Calculated properties

Compound, Space group, Case, Functional, Result, experiment
SC16 CuCl, -, "Br substitutional on Cl, 1 of 16 replaced", DFT-LDA, lattice constant a 6.365 Å; average of the 4 shortest interatomic distances from the doping site 2.419 Å; volume change per atom 1.061 %, -
GaAlB4N6, "P3m1, No. 156", "Si substitutional on B (site 3 of 4), doped with 6.25% silicon", GGA-PBE, lattice constant a 2.787 Å; c-axis lattice parameter 13.93 Å; average of the 4 shortest interatomic distances from the doping site 1.791 Å; volume change per atom 2.191 %, -
SnSi2CGe2, P3m1, "Ga substituting for Si (next to 4 Ge), 25% Ga", r²SCAN, lattice constant a 3.775 Å; c-axis lattice parameter 9.540 Å; average of the 4 shortest interatomic distances from the doping site 2.438 Å; volume change per atom 0.831 %, -
MoCoAl10 intermetallic, "R-3, No. 148", -, DFT-LDA, lattice constant a 4.852 Å; c-axis lattice parameter 25.65 Å, -
InGaP2, P3m1, -, r²SCAN, lattice constant a 4.001 Å; c-axis lattice parameter 6.622 Å; calculated density 4.460 g/cm^3; average nearest-neighbour interatomic distance 2.413 Å; minimum interatomic distance 2.362 Å, -
Mo2SSe3, "Pmn21, No. 31", -, r²SCAN+D3(BJ), lattice constant a 3.268 Å; b lattice parameter 5.657 Å; c-axis lattice parameter 12.87 Å; calculated density 6.436 g/cm^3; average nearest-neighbour interatomic distance 2.463 Å; average layer spacing d_avg 6.433 Å, -
hafnium niobium tungsten nitride (Hf2Nb3WN6), "P3m1, No. 156", "Ta substitutional on Nb (site 1 of 3), doped with 16.7% tantalum", GGA-PBE, lattice constant a 3.010 Å; c-axis lattice parameter 16.78 Å; average of the 6 shortest interatomic distances from the doping site 2.199 Å; volume change per atom -0.019 %, -
Ga4As3P, "P-43m, No. 215", "Si substitutional on Ga, 1 of 16 replaced", GGA-PBE, lattice constant a 5.694 Å; average of the 4 shortest interatomic distances from the doping site 2.402 Å; volume change per atom 0.345 %, -
MgO, Fm-3m, -, GGA-PBE, lattice constant a 4.256 Å, "a = 4.21 Å (NaCl type, 273 K, regression of lattice parameter data, value at 0 C)"
Cu, -, "substitutional Au impurity, 1 of 27 replaced", GGA-PBE, lattice constant a 3.658 Å; average of the 12 shortest interatomic distances from the doping site 2.633 Å; volume change per atom 2.067 %, -
CoNiAl2 intermetallic, "C2/m, No. 12", "ε_biaxial = +0.5%, strain plane (001)", GGA-PBEsol, lattice constant a 5.731 Å; b lattice parameter 11.54 Å; c-axis lattice parameter 2.796 Å, -
Mo3CP2, "R32, No. 155", -, GGA-PBEsol, lattice constant a 5.404 Å; c-axis lattice parameter 9.136 Å; calculated density 7.802 g/cm^3; average nearest-neighbour interatomic distance 2.333 Å; minimum interatomic distance 2.312 Å, -
Pt, "R-3m, No. 166", "ε_biaxial = +2.4%, strain plane (111)", DFT-LDA, lattice constant a 2.825 Å; c-axis lattice parameter 6.574 Å, -
chalcopyrite LiInTe2, -, -, GGA-PBEsol, lattice constant a 6.426 Å; c-axis lattice parameter 12.56 Å; calculated density 4.829 g/cm^3; average nearest-neighbour interatomic distance 2.748 Å; average distance from In to its 4 nearest neighbors 2.788 Å, "a = 6.419, c = 12.486 Å (tetragonal), density = 4.87 g/cm³ (tetragonal)"
titanium molybdenum nitride (TiMoN2), "P-3m1, No. 164", -, GGA-PBEsol, lattice constant a 2.833 Å; c-axis lattice parameter 5.531 Å; calculated density 7.421 g/cm^3; average nearest-neighbour interatomic distance 2.128 Å; minimum interatomic distance 2.114 Å, -
manganese aluminum telluride (MnAl2Te4), "Fmm2, No. 42", "Ga substitutional on Mn, 1 of 4 replaced", GGA-PBEsol, lattice constant a 8.334 Å; b lattice parameter 8.319 Å; c-axis lattice parameter 12.16 Å; average of the 4 shortest interatomic distances from the doping site 2.675 Å; volume change per atom -0.644 %, -